Simulation summary

When an O atom (bonded to 4 In; 2.80 Å from the defect) at an O vacancy holding two H (charge 0; as two H on metals; the missing O was bonded to 2 In and 1 Ga; nearest metals Ga at 1.9 Å, In at 2.1 Å, In at 2.2 Å, Ga at 3.6 Å and In at 3.7 Å) in amorphous In-Ga oxide (In:Ga = 1:1) is calculated with r²SCAN (remark: not checked against measurements; a learned potential made the glass; with the core hole its sign may differ), the O 1s BE shift (initial state only) vs. mean O BE of the defect-free film is -0.23 eV and the O 1s binding energy shift without final-state effects, relative to the same atom in the absence of the defect is 0.16 eV. We ran r²SCAN on an O atom (bonded to 2 Ga and 1 Zn; 2.83 Å from the defect) at interstitial H (charge -1; as H on metal; nearest metals Ga at 1.6 Å, Zn at 1.8 Å, Ga at 3.0 Å, Ga at 3.3 Å and Zn at 3.4 Å) in a-InGaZnO (In:Ga:Zn = 1:3:2) (remark: not checked against measurements; a learned potential made the glass; usually not the lowest form at this charge; without the cell's charged background, about 0.2 eV higher per unit of positive charge; with the core hole its sign may differ) and found that its O 1s BE shift (initial state only) vs. mean O BE of the defect-free film is -0.23 eV and its O 1s binding energy shift without final-state effects, relative to the same atom in the absence of the defect is -0.01 eV. We ran r²SCAN on an O atom (bonded to 2 In and 2 Zn; 2.59 Å from the defect) at interstitial H (charge -1; as a hydroxyl; nearest metals Zn at 2.3 Å, Zn at 2.5 Å, In at 2.8 Å, In at 2.8 Å and Zn at 2.9 Å) in a-InGaZnO (In:Ga:Zn = 3:1:2) (remark: not checked against measurements; a learned potential made the glass; it may ionize in a larger cell; metals trap two of the electrons, and in HSE06 such forms are almost never as stable as charge +1; without the cell's charged background, about 0.2 eV higher per unit of positive charge; with the core hole its sign may differ) and found that its O 1s BE shift (initial state only) vs. mean O BE of the defect-free film is 0.19 eV and its O 1s binding energy shift without final-state effects, relative to the same atom in the absence of the defect is 0.09 eV. When an O atom (bonded to 2 In, 1 Ga and 1 Zn; 3.36 Å from the defect) at an O vacancy (charge 0; the missing O was bonded to 1 In, 1 Ga and 1 Zn; nearest metals Ga at 1.4 Å, In at 1.8 Å, Zn at 2.0 Å, In at 3.6 Å and In at 3.8 Å) in a-InGaZnO (In:Ga:Zn = 2:1:1) is calculated with r²SCAN (remark: not checked against measurements; a learned potential made the glass; with the core hole its sign may differ), the O 1s BE shift (initial state only) vs. mean O BE of the defect-free film is -0.10 eV and the O 1s binding energy shift without final-state effects, relative to the same atom in the absence of the defect is 0.13 eV. When an O atom (neighbours Zn at 2.08 Å (which has 4 O), In at 2.08 Å (5 O), In at 2.12 Å (4 O), Ga at 2.12 Å (5 O)) in low-density a-InGaZnO4 model with ρ = 4.75 g·cm⁻³ (no defects, quench #6) is calculated with r²SCAN (remark: not checked against measurements; a learned potential made the glass), the O 1s BE shift (initial state only) vs. mean O BE of the defect-free film is 0.15 eV. When an O atom (bonded to 4 In; 3.24 Å from the defect) at an O vacancy holding one H (charge -1; as H on metal; the missing O was bonded to 3 In; nearest metals In at 2.1 Å, In at 2.2 Å, In at 2.3 Å, In at 2.6 Å and In at 3.6 Å) in a-InGaZnO (In:Ga:Zn = 10:1:1) is calculated with r²SCAN (remark: not checked against measurements; a learned potential made the glass; it may ionize in a larger cell; metals trap two of the electrons, and in HSE06 such forms are almost never as stable as charge +1; without the cell's charged background, about 0.2 eV higher per unit of positive charge; with the core hole its sign may differ), the O 1s BE shift (initial state only) vs. mean O BE of the defect-free film is -0.26 eV and the O 1s binding energy shift without final-state effects, relative to the same atom in the absence of the defect is 0.07 eV. We ran r²SCAN on an O atom (bonded to 1 In and 3 Zn; 3.20 Å from the defect) at an O vacancy (charge 0; the missing O was bonded to 3 In; nearest metals In at 1.8 Å, In at 1.9 Å, In at 2.3 Å, Zn at 3.1 Å and Zn at 3.2 Å) in amorphous In-Zn-O with In:Zn = 1:5 (remark: not checked against measurements; a learned potential made the glass; with the core hole its sign may differ) and found that its O 1s BE shift (initial state only) vs. mean O BE of the defect-free film is 0.18 eV and its O 1s binding energy shift without final-state effects, relative to the same atom in the absence of the defect is -0.09 eV. When an O atom (bonded to 2 Ga and 1 Zn; 3.19 Å from the defect) at an O vacancy (charge 0; the missing O was bonded to 3 Ga; nearest metals Ga at 1.6 Å, Ga at 1.7 Å, Ga at 2.4 Å, Ga at 2.8 Å and Ga at 3.2 Å) in a-InGaZnO (In:Ga:Zn = 1:4:1) is calculated with r²SCAN (remark: not checked against measurements; a learned potential made the glass; with the core hole its sign may differ), the O 1s BE shift (initial state only) vs. mean O BE of the defect-free film is -0.13 eV and the O 1s binding energy shift without final-state effects, relative to the same atom in the absence of the defect is -0.29 eV. We ran r²SCAN on an O atom (bonded to 3 In; 2.76 Å from the defect) at interstitial H (charge -1; as H on metal; nearest metals In at 1.8 Å, In at 2.1 Å, Zn at 2.5 Å, Ga at 2.5 Å and Zn at 3.2 Å) in a-InGaZnO (In:Ga:Zn = 4:2:3) (remark: not checked against measurements; a learned potential made the glass; usually not the lowest form at this charge; without the cell's charged background, about 0.2 eV higher per unit of positive charge; with the core hole its sign may differ) and found that its O 1s BE shift (initial state only) vs. mean O BE of the defect-free film is -0.47 eV and its O 1s binding energy shift without final-state effects, relative to the same atom in the absence of the defect is -0.31 eV. We ran r²SCAN on an O atom (bonded to 4 In; 3.96 Å from the defect) at interstitial H (charge -1; as a hydroxyl; nearest metals In at 2.6 Å, In at 2.7 Å, In at 2.8 Å, In at 2.9 Å and In at 2.9 Å) in amorphous In2O3 (remark: not checked against measurements; a learned potential made the glass; it may ionize in a larger cell; metals trap two of the electrons, and in HSE06 such forms are almost never as stable as charge +1; includes a lasting rearrangement of the glass; without the cell's charged background, about 0.2 eV higher per unit of positive charge; with the core hole its sign may differ) and found that its O 1s BE shift (initial state only) vs. mean O BE of the defect-free film is 0.47 eV and its O 1s binding energy shift without final-state effects, relative to the same atom in the absence of the defect is -0.26 eV. We ran r²SCAN on an O atom (bonded to 1 In and 3 Zn; 3.42 Å from the defect) at an O vacancy (charge +2; the missing O was bonded to 1 In and 3 Zn; nearest metals Zn at 1.7 Å, In at 2.0 Å, Zn at 2.6 Å, Zn at 3.1 Å and Zn at 3.2 Å) in amorphous In-Zn oxide (In:Zn = 1:3) (remark: not checked against measurements; a learned potential made the glass; without the cell's charged background, about 0.2 eV higher per unit of positive charge; with the core hole its sign may differ) and found that its O 1s BE shift (initial state only) vs. mean O BE of the defect-free film is 0.36 eV and its O 1s binding energy shift without final-state effects, relative to the same atom in the absence of the defect is 0.06 eV. We ran r²SCAN on an O atom (bonded to 3 In and 1 Ga; to 2 In and 1 Ga without the defect; 3.41 Å from the defect) at interstitial H (charge +1; as a hydroxyl; nearest metals In at 2.7 Å, Ga at 2.9 Å, In at 2.9 Å, Ga at 3.2 Å and Ga at 3.3 Å) in amorphous In-Ga-Zn oxide (In:Ga:Zn = 1:2:1) (remark: not checked against measurements; a learned potential made the glass; includes a lasting rearrangement of the glass; without the cell's charged background, about 0.2 eV higher per unit of positive charge; with the core hole its sign may differ) and found that its O 1s BE shift (initial state only) vs. mean O BE of the defect-free film is 0.20 eV and its O 1s binding energy shift without final-state effects, relative to the same atom in the absence of the defect is -0.19 eV. When an O atom (bonded to 2 Ga and 1 Zn; to 2 Ga and 2 Zn without the defect; 2.71 Å from the defect) at an O vacancy holding two H (charge 0; as two H on metals; the missing O was bonded to 2 Ga and 1 Zn; nearest metals Ga at 1.7 Å, Zn at 1.9 Å, Ga at 2.9 Å, Zn at 3.4 Å and Zn at 3.6 Å) in amorphous Ga-Zn-O with Ga:Zn = 1:5 is calculated with r²SCAN (remark: not checked against measurements; a learned potential made the glass; includes a lasting rearrangement of the glass; with the core hole its sign may differ), the O 1s BE shift (initial state only) vs. mean O BE of the defect-free film is 0.49 eV and the O 1s binding energy shift without final-state effects, relative to the same atom in the absence of the defect is -0.65 eV. When an O atom (bonded to 1 In and 3 Zn; 3.32 Å from the defect) at interstitial H (charge -1; as H on metal; nearest metals Zn at 1.6 Å, Zn at 1.9 Å, Zn at 2.1 Å, Zn at 2.3 Å and Zn at 3.0 Å) in a-InGaZnO (In:Ga:Zn = 2:1:3) is calculated with r²SCAN (remark: not checked against measurements; a learned potential made the glass; usually not the lowest form at this charge; without the cell's charged background, about 0.2 eV higher per unit of positive charge; with the core hole its sign may differ), the O 1s BE shift (initial state only) vs. mean O BE of the defect-free film is -0.10 eV and the O 1s binding energy shift without final-state effects, relative to the same atom in the absence of the defect is 0.03 eV. We ran r²SCAN on an O atom (bonded to 1 In, 1 Ga and 1 Zn; 2.52 Å from the defect) at interstitial H (charge -1; as H on metal; nearest metals Zn at 1.6 Å, In at 2.3 Å, In at 2.6 Å, Ga at 3.4 Å and In at 3.6 Å) in a-InGaZnO (In:Ga:Zn = 2:2:1) (remark: not checked against measurements; a learned potential made the glass; usually not the lowest form at this charge; without the cell's charged background, about 0.2 eV higher per unit of positive charge; with the core hole its sign may differ) and found that its O 1s BE shift (initial state only) vs. mean O BE of the defect-free film is -0.32 eV and its O 1s binding energy shift without final-state effects, relative to the same atom in the absence of the defect is -0.13 eV. We ran r²SCAN on an O atom (bonded to 4 In; 3.41 Å from the defect) at an O vacancy (charge 0; the missing O was bonded to 3 In; nearest metals In at 1.7 Å, In at 2.0 Å, In at 2.1 Å, In at 3.7 Å and In at 3.7 Å) in amorphous In-Ga-O with In:Ga = 3:1 (remark: not checked against measurements; a learned potential made the glass; the structure isn't a minimum in HSE06; it may ionize in a larger cell; with the core hole its sign may differ) and found that its O 1s BE shift (initial state only) vs. mean O BE of the defect-free film is 0.21 eV and its O 1s binding energy shift without final-state effects, relative to the same atom in the absence of the defect is 0.06 eV.